We ran r2SCAN molecular dynamics on one impact of a neutral 5 eV Cl atom on clean Si(100) surface with the p(2×2) buckled-dimer reconstruction (normal impact on a slab at 0 K, aimed 0.1 Å away from the topmost Si, with a top Si atom 0.10 Å off the incident axis and another Si, 1.4 Å deep, 1.82 Å off it, taken when the force acting on the projectile is strongest) (remark: one trajectory, not a mean) and found that its instantaneous force on the projectile is 24.8 eV/Å, its distance between the projectile and the nearest Si atom is 1.60 Å, its height of the topmost host atom minus that of the projectile is -1.54 Å and its projectile kinetic energy is 2.37 eV.